DFT results

According to r²SCAN, Ru at the Σ11 (113)[1-10] symmetric tilt grain boundary in fcc Rh (substituting on the most compressed Rh site, one solute atom per 0.84 nm²) (remark: this method missed its lab check) has an impurity segregation energy with respect to the substitutional position in bulk Rh (negative = attractive) of -0.01 eV.